First-principles data

Crystal & Case & Functional & Remark & Energy of the molecule beside the bond before it reacts (relative to the free gas and the empty glass) [eV] \\
\hline
amorphous As2Se3 & reaction As-As + H2O → As-OH + H-As of one molecule with one As-As bond, at one 2.52 Å bond picked for a low transition state, with the attacked As bonded to 2 Se and 1 As, and the leaving As to 2 Se and 1 As at angles of 86° and 96° to the bond & r2SCAN+rVV10 & not checked against measurements; a learned potential made the glass; includes a lasting rearrangement of the glass & 0.48 \\
amorphous Si4O5N2 & reaction Si-O + NH3 → Si-NH2 + H-O of one molecule with one Si-O bond, at one 1.62 Å bond picked as typical, with the attacked Si bonded to 3 O and 1 N, and the leaving O to 2 Si at an angle of 124° to the bond & PBE0-D3(BJ) on r2SCAN+rVV10 geometries & not checked against measurements; a learned potential made the glass & -0.26 \\
a-SiN:H ([H] = 20 at.%, cell composition Si$_{44}$N$_{62}$H$_{26}$) & reaction Si-N + H2S → Si-SH + H-N of one molecule with one Si-N bond, at one 1.79 Å bond picked for a low transition state, with the attacked Si bonded to 1 H and 3 N, and the leaving N to 1 H and 2 Si at angles of 119° and 126° to the bond & r2SCAN on r2SCAN+rVV10 geometries & not checked against measurements; the glass is a bond-switching model; includes a lasting rearrangement of the glass & 0.41 \\
hydrogenated amorphous silicon, with 10% H (modelled as H12Si108) & reaction Si-Si + H2O → Si-OH + H-Si of one molecule with one Si-Si bond, at one 2.43 Å bond picked for a low transition state and for a low product, with the attacked Si bonded to 4 Si, and the leaving Si to 4 Si at angles of 62°, 91° and 119° to the bond & r2SCAN+rVV10 & not checked against measurements; a learned potential made the glass; some cells of the glass have a lower form & 0.14 \\
amorphous Si2N2O & reaction Si-N + HBr → Si-Br + H-N of one molecule with one Si-N bond, at one 1.87 Å bond picked for a low product, with the attacked Si bonded to 1 O and 3 N, and the leaving N to 3 Si at angles of 89° and 153° to the bond & rev-vdW-DF2 on r2SCAN+rVV10 geometries & not checked against measurements; a learned potential made the glass & 0.49 \\
amorphous organosilicate dielectric (SiCOH) containing one -CH3 group per silicon atom (simulated as Si$_{22}$C$_{22}$O$_{33}$H$_{66}$) & reaction Si-O + H2 → Si-H + H-O of one molecule with one Si-O bond, one bond chosen as representative, 1.64 Å long, coordination 2 O + 2 C at the attacked Si and 2 Si at the leaving O, angle at that O 149° & PBE0-D3(BJ) on r2SCAN+rVV10 geometries & not checked against measurements; the glass is a bond-switching model & 0.01 \\
bond-switch-generated a-SiO$_2$ of normal density & reaction Si-O + H2O → Si-OH + H-O of one molecule with one Si-O bond, single reaction site picked for a low TS: breaking bond 1.62 Å, first shell of attacked Si 4 O, first shell of leaving O 2 Si, angle at leaving atom 122° & r2SCAN+rVV10 & not checked against measurements; the glass is a bond-switching model & -0.61 \\
Si$_{30}$C$_{10}$O$_{55}$H$_{30}$ supercell representing OSG (SiCOH) with 1 terminal methyl per 3 Si & reaction Si-CH3 + HCl → Si-Cl + CH4 of one molecule with one Si-CH3 bond, scission of one 1.84 Å bond chosen for its low-energy product, with 3 O and 1 C around the attacked silicon and 3 H and 1 Si around the leaving carbon, whose other bonds lie 111°, 111° and 111° from it & r2SCAN on r2SCAN+rVV10 geometries & not checked against measurements; the glass is a bond-switching model & -0.23 \\
glassy phosphosilicate network of composition Si$_{32}$P$_4$O$_{74}$ with 0.125 P atoms per Si & reaction P-O + H2 → P-H + H-O of one molecule with one P-O bond, for one 1.55 Å bond taken as typical, with O (linking 1 P and 1 Si at 145°) displaced from the attacked P (4-fold coordinated by O) & r2SCAN on r2SCAN+rVV10 geometries & not checked against measurements; the glass is a bond-switching model & 0.26 \\
fluorosilicate glass (SiOF) with 7% F (modelled as Si36F8O68) & reaction Si-O + NH3 → Si-NH2 + H-O of one molecule with one Si-O bond, at one 1.62 Å bond picked as typical, with the attacked Si bonded to 4 O, and the leaving O to 2 Si at an angle of 142° to the bond & r2SCAN+rVV10 & not checked against measurements; the glass is a bond-switching model; other bonds change too & -0.31 \\
glassy HfSiO$_4$ & reaction Hf-O + HCl → Hf-Cl + H-O of one molecule with one Hf-O bond, one site selected for low TS energy, d(Hf–O) = 1.99 Å, ∠Hf–O–Si = 109°, attacked Hf with 5 O neighbors, leaving O with 1 Si and 1 Hf & r2SCAN+rVV10 & not checked against measurements; a learned potential made the glass; the search is unsure in glasses with a metal & -0.53 \\
amorphous sp²-bonded BN & reaction B-N + H2 → B-H + H-N of one molecule with one B-N bond, at one 1.51 Å bond picked for a low transition state and for a low product, with the attacked B bonded to 3 N, and the leaving N to 3 B at angles of 105° and 135° to the bond & rev-vdW-DF2 on r2SCAN+rVV10 geometries & not checked against measurements; the glass is a bond-switching model & 0.13 \\